Within MS2, FeCoNi2 (Pmm2) is found to have a net moment of 1.46 μB/atom.
PrVOSe2 (C2/m) (-0.5% biaxial strain in the (001) plane) was studied in GGA-PBEsol, where its net moment equals 0.80 μB/atom.
Within AM05, FeTiO3 (R-3c) (remark: not the ground state) is found to have a net moment of 0.80 μB/atom.
Within DFT-LDA, CaRuO4 (I41/amd) is found to have a net moment of 0.00 μB/atom.
Ti2NiFeO6 (R3) was studied in SCAN, where its net moment equals 0.60 μB/atom.
Within r²SCAN, Al5PdFe4 (P4/mmm) is found to have a net moment of 0.33 μB/atom.
Within HISS, Pt3Co3Fe (Cm) (fixed FeCo3Ni3 cell) is found to have a net moment of 1.33 μB/atom.
Within SCAN+rVV10, Mo2CaO4 (I41/amd) is found to have a net moment of 0.00 μB/atom.
Within rVV10+U, LaMnSbO6 (P312) (-2% biaxial strain in the (0001) plane) is found to have a net moment of 0.33 μB/atom.
Within GGA-PBEsol, RuCoO3 (R-3) (remark: doubtful: the smearing may have much effect on the result) is found to have a net moment of 0.19 μB/atom.
Within r²SCAN, Os2NpSi2 (I4/mmm) is found to have a net moment of 0.73 μB/atom.
Within HSE, PbFe2Sr3O9 (P-3m1) is found to have a net moment of 0.53 μB/atom.